Pd<sub>2</sub>BiTe (space group P-6m2) was studied in r2SCAN meta-GGA, where its D(E) averaged from about 0.2 eV below to about 0.2 eV above E<sub>F</sub> equals 0.479 states/eV per atom, its average v<sub>F</sub> equals 6.233 10⁵ m/s, its polycrystalline shear modulus in the Voigt-Reuss-Hill approximation equals 26.15 GPa, its polycrystalline Young's modulus (Hill) equals 72.25 GPa, its elastic constant C<sub>11</sub> equals 133.4 GPa and its elastic constant C<sub>12</sub> equals 96.17 GPa.
WHfS<sub>4</sub> (space group P-6m2) was studied in r2SCAN+D3(BJ), where its D(E) averaged from about 0.2 eV below to about 0.2 eV above E<sub>F</sub> equals 0.201 states/eV per atom.
Within r2SCAN meta-GGA, HfWCSi (space group R3m) (pressure: 10 GPa) (remark: doubtful: the average over energy may be far from the value at the Fermi level itself, and can even change the other way) is found to have a D(E) averaged from about 0.2 eV below to about 0.2 eV above E<sub>F</sub> of 0.254 states/eV per atom.
Within rVV10, Ru<sub>3</sub>Ge (space group Pm-3m) is found to have a D(E) averaged from about 0.2 eV below to about 0.2 eV above E<sub>F</sub> of 1.599 states/eV per atom, an average v<sub>F</sub> of 2.424 10⁵ m/s, an electron spin polarization in an energy window around E<sub>F</sub> of -5.05 % and a highest spin moment of any atom of 0.561 μ_B.
Within r2SCAN+rVV10, NiGeS2 (space group P4/nmm) is found to have a D(E) averaged from about 0.2 eV below to about 0.2 eV above E<sub>F</sub> of 0.172 states/eV per atom.
Nb<sub>4</sub>Zn<sub>3</sub> (space group P6/mmm) (at the lattice parameters of Nb<sub>4</sub>Al<sub>3</sub>) was studied in GGA-PBEsol (remark: doubtful), where its D(E) averaged from about 0.2 eV below to about 0.2 eV above E<sub>F</sub> equals 0.654 states/eV per atom.
Within HSE06+D3(BJ), SnZrSe2Te2 (space group Cm) (-2.4% biaxial strain in the (100) plane) is found to have a D(E) averaged from about 0.2 eV below to about 0.2 eV above E<sub>F</sub> of 0.161 states/eV per atom.
Hf<sub>2</sub>MoAs<sub>6</sub> (space group C222) was studied in mBEEF (remark: doubtful), where its D(E) averaged from about 0.2 eV below to about 0.2 eV above E<sub>F</sub> equals 0.483 states/eV per atom.